With rev-vdW-DF2, we obtain for IrCp adsorbed on Al/Ir-terminated IrAl(110) a shortest interfacial Ir–Al bond, adsorbate Ir to surface Al of 2.41 Å, a shortest bond from adsorbate Ir to surface Ir of 2.73 Å, a d_max(Ir-C) within the adsorbate of 2.27 Å and a maximum C-C bond length within the adsorbate of 1.45 Å.